Simulation summary

TASK predicts that model 2 of the a-SiO₂/a-InGaZnO₄ interface with a nearby O vacancy and added N (0.5 Å from interface 2 on the amorphous InGaZnO₄ side) (remark: one site in one model; the glass itself may hold the carrier; includes a wider rearrangement of the stack; the same calculation in HSE06 missed its lab check) has a (+2/-1) charge transition level above the VBM of amorphous InGaZnO₄ of 0.50 eV.